Calculated properties

When TiCoSi [Pnma] is calculated with r²SCAN, the mass density is 5.80 g/cm^3, the energy above the lowest-energy combination of other phases is -39 meV/atom, the crystal binding energy relative to isolated atoms is 5.44 eV per atom and the density of states at the Fermi level is 0.43 per eV per atom.
We ran r²SCAN+rVV10 on NaAlTe2 [I4/mcm] and found that its mass density is 4.41 g/cm^3, its energy above the lowest-energy combination of other phases is -4 meV/atom and its crystal binding energy relative to isolated atoms is 3.27 eV per atom.